First-principles data

Task: estimate the r²SCAN result for Gd2Mo3O12 (C2/c).
Answer: saturation magnetisation μ_0M_s 0.70 T

Task: estimate the r²SCAN+U result for Na2NpCl5 (Cmcm).
Answer: saturation magnetisation μ_0M_s 0.18 T

Q: What does r²SCAN+U give for Li12Mo5O17 (P-1)?
A: The saturation magnetisation μ_0M_s is 0.037 T.

Task: estimate the r²SCAN+U result for Ni2PtNpO8 (Cmmm).
Answer: saturation magnetisation μ_0M_s 0.43 T and spin polarization at E_F 100 %

Q: What does r²SCAN give for CoRuIr3 (C2/m)?
A: The saturation magnetisation μ_0M_s is 0.41 T and the spin polarization at E_F is -5 %.

Q: What does r²SCAN+U+rVV10 give for Cu3Zn(OH)6Cl2 (P-3m1)?
A: The saturation magnetisation μ_0M_s is 0.18 T.

Task: estimate the r²SCAN result for Fe2CoP (I-4).
Answer: saturation magnetisation μ_0M_s 1.58 T and spin polarization at E_F -60 %

Q: What does r²SCAN+U+rVV10 give for Cs2RbVCl6 (Fm-3m)?
A: The saturation magnetisation μ_0M_s is 0.073 T.

Task: estimate the r²SCAN+U result for Na2NiRhO4 (P2/m).
Answer: saturation magnetisation μ_0M_s 0.14 T and spin polarization at E_F 100 %

Q: What does r²SCAN give for Y2RuGe2 (C2/m)?
A: The saturation magnetisation μ_0M_s is 0.021 T and the spin polarization at E_F is 26 %.

Q: What does r²SCAN give for Co3Ni (P21/m)?
A: The saturation magnetisation μ_0M_s is 1.66 T and the spin polarization at E_F is -57 %.

Task: estimate the r²SCAN+U result for K4NpPu3O8 (R-3m).
Answer: saturation magnetisation μ_0M_s 0.37 T